With r²SCAN with semicore states, we obtain for an O atom (bonded to 2 In and 1 Ga at 1.97 to 2.08 Å) in amorphous InGaZnO₄ (a-InGaZnO₄) (defect-free, quenched sample 2) (remark: such values missed their lab check; a learned potential made the glass) a ¹⁷O quadrupole coupling constant (C_Q) of 3.50 MHz.